Computed values

Ir (Fm-3m), dissolved Cu by optB86b-vdW on r2SCAN geometries (remark: the same calculation in r2SCAN missed its lab check on differences between solutes) -> equilibrium activation enthalpy of vacancy-assisted diffusion, with its most stable site as the zero of energy 4.04 eV
Nb (Im-3m), dissolved Co by r2SCAN (remark: this method missed its lab check on differences between solutes) -> equilibrium activation enthalpy of vacancy-assisted diffusion, with its most stable site as the zero of energy 3.94 eV
Cu (Fm-3m), dissolved Si by optB86b-vdW on r2SCAN geometries (remark: the same calculation in r2SCAN missed its lab check on differences between solutes) -> equilibrium activation enthalpy of vacancy-assisted diffusion, with its most stable site as the zero of energy 1.64 eV
wolfram (Pm3̄n, No. 223), ruthenium impurity atoms dissolved by RPBE on r2SCAN geometries (remark: the same calculation in r2SCAN missed its lab check on differences between solutes) -> equilibrium activation enthalpy of vacancy-assisted diffusion, with its most stable site as the zero of energy 6.28 eV
Re (P63/mmc), dissolved W by optB86b-vdW on r2SCAN geometries (remark: the same calculation in r2SCAN missed its lab check on differences between solutes) -> equilibrium activation enthalpy of vacancy-assisted diffusion, with its most stable site as the zero of energy 4.96 eV
Mo (Im-3m), dissolved Al by PBEsol on r2SCAN geometries (remark: the same calculation in r2SCAN missed its lab check on differences between solutes) -> equilibrium activation enthalpy of vacancy-assisted diffusion, with its most stable site as the zero of energy 4.31 eV
osmium (P6₃/mmc, No. 194), aluminum impurity atoms dissolved by optB86b-vdW on r2SCAN geometries (remark: the same calculation in r2SCAN missed its lab check on differences between solutes) -> equilibrium activation enthalpy of vacancy-assisted diffusion, with its most stable site as the zero of energy 5.86 eV
metallic rhodium (Fm3̄m, No. 225), silver impurity atoms dissolved by PBEsol on r2SCAN geometries (remark: the same calculation in r2SCAN missed its lab check on differences between solutes) -> equilibrium activation enthalpy of vacancy-assisted diffusion, with its most stable site as the zero of energy 3.98 eV
Zr (P63/mmc), dissolved Ta by r2SCAN (remark: this method missed its lab check on differences between solutes) -> equilibrium activation enthalpy of vacancy-assisted diffusion, with its most stable site as the zero of energy 3.21 eV
hafnium metal (P6₃/mmc, No. 194), cobalt impurity atoms dissolved by r2SCAN (remark: this method missed its lab check on differences between solutes; this route is in doubt) -> equilibrium activation enthalpy of vacancy-assisted diffusion, with its most stable site as the zero of energy 3.26 eV
tantalum metal (Im3̄m, No. 229), titanium impurity atoms dissolved by r2SCAN (remark: this method missed its lab check on differences between solutes) -> equilibrium activation enthalpy of vacancy-assisted diffusion, with its most stable site as the zero of energy 3.78 eV